compound; space group; functional; remark; formation enthalpy [eV atom⁻¹]
V₃CoIr₂; C2/m; r²SCAN; -; -0.39
Sc₂Rh₃Ge; R3̄m; r²SCAN; -; -0.93
Ge₂Bi₂O₅; P3̄m1; r²SCAN+rVV10; -; -0.80
K4Pb2S2TeSe; Pm; PET-OMAD-S (machine-learned potential); -; -0.86
CoCu₇; Fmmm; LDA; doubtful: it includes the strain energy of another functional's geometry; 0.10
HfTaGe; Ima2; r²SCAN; -; -0.52
NbSi2C3; I-4m2; optB88-vdW; -; 0.04
WVZrSnS₈; P1̄; HSE06; -; -0.81
Ag2CuSn; Imm2; HSE06; doubtful: it includes the strain energy of another functional's geometry; 0.04
Ga₅N₄As; I4̄m2; r²SCAN; -; -0.40
SbPSSe₂; Cm; HSE06+D3(BJ); -; -0.11
GeSi₇C₈; R3m; PBEsol; -; -0.19